Calculated properties

We ran DFT (r2SCAN) on MgK₂GeS₄ (space group C2) (remark: doubtful) and found that its direction-averaged hole mass mh (harmonic mean) is 1.765 m_e. We ran DFT (r2SCAN) on AgYSrSTe₂ (space group Cmcm) and found that its direction-averaged hole mass mh (harmonic mean) is 0.407 m_e. When Al₅P₄As (space group Cm) is calculated with DFT (LDA), the direction-averaged hole mass mh (harmonic mean) is 0.360 m_e. When Li2SrPH (space group Cmcm) is calculated with vdW-DF-cx, the direction-averaged hole mass mh (harmonic mean) is 0.435 m_e. We ran rVV10 on an ultrathin sheet of Cu₂TeBr₆ (space group R3̄) (1L) and found that its direction-averaged hole mass mh (harmonic mean) is 0.822 m_e. When B₅P₂AsBiSb (space group P1) is calculated with DFT (PBEsol), the direction-averaged hole mass mh (harmonic mean) is 0.345 m_e, the GH is 113.8 GPa, the E_Hill is 264.4 GPa, the frequency of the highest optical mode at Γ in the computed cell is 748.0 1/cm, the alloy formation enthalpy from the P1 parent compounds B₅P₂AsSb₂ and B₅P₂AsBi₂ is 0.261 meV per atom and the VRH Poisson's ratio is 0.161. When Ga₆InAlTe₆S₂ (space group Cm) is calculated with r²SCAN+D3(BJ), the direction-averaged hole mass mh (harmonic mean) is 0.313 m_e and the alloy formation enthalpy from the P3m1 parent compounds InGa₃Te₃S and AlGa₃Te₃S is -8.352 meV per atom. We ran vdW-DF3-opt1 on SiC₃N₄ (space group Pm) and found that its direction-averaged hole mass mh (harmonic mean) is 0.710 m_e. When Zn₃Mg₂S₃Te₂ (space group R3m) is calculated with MS1, the direction-averaged hole mass mh (harmonic mean) is 0.313 m_e. When CrTeBr (space group P1̄) is calculated with HISS, the direction-averaged hole mass mh (harmonic mean) is 0.521 m_e and the highest spin moment of any atom is 3.537 Bohr magnetons. When Zn₄P₂BrCl (space group I4̄) is calculated with hybrid DFT (HSE06), the direction-averaged hole mass mh (harmonic mean) is 0.814 m_e and the alloy formation enthalpy from the I4̄2d parent compounds Zn₂PBr and Zn₂PCl is 2.687 meV per atom. When AuAlS2 (space group P42/m) is calculated with PBEsol+D3(BJ), the direction-averaged hole mass mh (harmonic mean) is 0.902 m_e. We ran rev-vdW-DF2 on CoZnTe₂O₆ (space group P2₁/c) (remark: doubtful) and found that its direction-averaged hole mass mh (harmonic mean) is 7.633 m_e. We ran r²SCAN+D3(BJ) on CdI2-type hafnium disulfide and found that its direction-averaged hole mass mh (harmonic mean) is 0.780 m_e. When Cu₂Ba₂O₃ (space group C2/m) is calculated with DFT (PBEsol) (remark: doubtful), the direction-averaged hole mass mh (harmonic mean) is 3.713 m_e. We ran optB88-vdW on InAgMg₂Se₄ (space group I4̄2m) (remark: doubtful) and found that its direction-averaged hole mass mh (harmonic mean) is 0.371 m_e. When Zn₃HgCd₂Te₆ (space group P31m) is calculated with WC, the direction-averaged hole mass mh (harmonic mean) is 0.139 m_e. We ran WC on Ga₄Se₃Te₃ (space group Cm) and found that its direction-averaged hole mass mh (harmonic mean) is 0.882 m_e. When MgCaP₂TeSe₅ (space group P1) is calculated with r²SCAN+D3(BJ), the direction-averaged hole mass mh (harmonic mean) is 0.995 m_e and the alloy formation enthalpy from the R3 parent compounds CaMgP₂Se₆ and CaMgP₂Te₆ is 7.058 meV per atom. When Na₅H₄F (space group C2/m) is calculated with DFT (PBEsol), the direction-averaged hole mass mh (harmonic mean) is 1.607 m_e, the GH is 21.87 GPa, the E_Hill is 51.91 GPa, the VRH Poisson's ratio is 0.187 and the longitudinal acoustic velocity (polycrystalline average) is 5.767 km/s. When AlInBP₃ (space group Imm2) is calculated with DFT (PBEsol), the direction-averaged hole mass mh (harmonic mean) is 0.235 m_e, the GH is 48.70 GPa, the E_Hill is 124.7 GPa, the VRH Poisson's ratio is 0.281 and the Vickers hardness predicted by an empirical model is 7.353 GPa. We ran TASK on SeS₃ (space group P1) and found that its direction-averaged hole mass mh (harmonic mean) is 0.349 m_e. When Li2PbS2Se (space group Cmc21) is calculated with TM, the direction-averaged hole mass mh (harmonic mean) is 0.740 m_e. We ran TASK on AuBS₂ (space group P2₁) and found that its direction-averaged hole mass mh (harmonic mean) is 0.668 m_e. When RbMg3CdP3 (space group Pmm2) is calculated with DFT (r2SCAN) (remark: doubtful), the direction-averaged hole mass mh (harmonic mean) is 0.908 m_e. We ran DFT (r2SCAN) on Bi₂CuK₄Cs (space group R3̄m) and found that its direction-averaged hole mass mh (harmonic mean) is 0.650 m_e and its alloy formation enthalpy from the R3̄m parent compounds Cs₅CuBi₂ and K₅CuBi₂ is -6.713 meV per atom. We ran r²SCAN+D3(BJ) on HgPF₆Br (space group P1) (remark: doubtful) and found that its direction-averaged hole mass mh (harmonic mean) is 5.714 m_e. When SnGeSeTe (space group R3m) is calculated with AM05 (remark: doubtful: the gap is so narrow that the bands may be inverted), the direction-averaged hole mass mh (harmonic mean) is 0.127 m_e. When Ti2Ni2AlBi (space group I-42d) is calculated with DFT (r2SCAN) (remark: doubtful), the direction-averaged hole mass mh (harmonic mean) is 1.578 m_e. We ran SCAN+rVV10 on Lu₃TeSe₂H₃ (space group R32) and found that its direction-averaged hole mass mh (harmonic mean) is 0.182 m_e and its alloy formation enthalpy from the P6̄m2 parent compounds LuTeH and LuSeH is 26.01 meV per atom. When ZnCd5Be2S4Te4 (space group Cm) is calculated with DFT (PBEsol), the direction-averaged hole mass mh (harmonic mean) is 0.255 m_e and the alloy formation enthalpy from the Pm parent compounds Cd₃BeS₂Te₂ and Zn₃BeS₂Te₂ is -8.803 meV per atom. We ran DFT (PBEsol) on CaLu2O4 (space group Cmcm) (remark: doubtful) and found that its direction-averaged hole mass mh (harmonic mean) is 1.306 m_e.